Simulation summary

Q: What does r2SCAN give for the F-decorated N dangling bond at an Si–N–Si site close to the Si2N2O-on-Si(001) interface (3.2 Å into the a-Si2N2O from interface 2) (remark: one site in one model; shallow levels aren't counted; a lower structure may be missing)?
A: The stable charge q for E_V ≤ E_F ≤ E_C of Si is 0.00 e.

Q: What does HISS give for a Si dangling bond (backed by three Si, a centre of the Pb family) with added F near the interface of SiO2/Si(001) (model 2) (Si side of interface 1, d = 1.1 Å) (remark: one site in one model; shallow levels aren't counted; a lower structure may be missing)?
A: The stable charge q for E_V ≤ E_F ≤ E_C of Si is 0.00 e.

Task: estimate the HSE06 result for an N dangling bond (backed by three Si) with S in place of the N near the interface of Si3N4 on Si(111) (5.1 Å into the amorphous Si3N4 from interface 1) (remark: one site in one model; shallow levels aren't counted).
Answer: stable charge q for E_V ≤ E_F ≤ E_C of Si 0.00 e

Q: What does TASK give for a Si dangling bond (backed by three Si, a model of the Pb1 centre) with As in place of the Si near the interface of Si(001) surface covered with Si4O5N2 (Si side of interface 2, d = 1.1 Å) (remark: one site in one model; shallow levels aren't counted)?
A: The stable charge q for E_V ≤ E_F ≤ E_C of Si is 0.00 e.

Q: What does HSE06 give for a Si dangling bond (backed by two Si and one O) with added SH near the interface of HfO2/SiO2 on Si(001) (in the silicon layer, 0.5 Å away from interface 4 with SiO2, bottom (001) face) (remark: one site in one model; shallow levels aren't counted; a lower structure may be missing; its depth differs with its charge)?
A: The stable charge q for E_V ≤ E_F ≤ E_C of Si is 0.00 e.

Task: estimate the HISS result for interstitial oxygen near the interfaces of a Hf0.5Zr0.5O2/SiO2 bilayer dielectric on Si(001) (2.6 Å into the amorphous SiO2 from interface 4, the lower (001) face of Si against SiO2, bonded to 1 O + 1 Si at charge 0) (remark: one site in one model; shallow levels aren't counted).
Answer: stable charge q for E_V ≤ E_F ≤ E_C of Si 0.00 e